At the LDA level, anatase (titanium dioxide) (at 5 GPa) shows a hole effective mass (harmonic mean over directions) of 1.318 m₀. In the lab, TiO2 (anatase, I41/amd) at ambient pressure shows a hole mass of 0.8 m_e.